Computed values

rev-vdW-DF2 gives CuTaF6 (C2/m) a m_e* of 3.35 m₀.
TASK gives GaLuO3 (Cmcm) a m_e* of 0.38 m₀.
AM05 predicts that YAuO2 (P63/mmc) has a m_e* of 0.45 m₀.
rVV10 gives C10H6Tl2F4N4 (C2/m) (at 3 GPa) a m_e* of 1.33 m₀.
AM05 predicts that Ga7P3As3Sb (Imm2) has a m_e* of 0.06 m₀.
HSE06 hybrid DFT predicts that Cd3Be5S4Se4 (P3m1) (at 12 GPa) has a m_e* of 0.36 m₀.
SCAN+rVV10 predicts that Ca3SeO6 (R-3) (remark: doubtful) has a m_e* of 0.69 m₀.
DFT (PBEsol) gives Ga5Al3P8 (R3m) a m_e* of 0.39 m₀.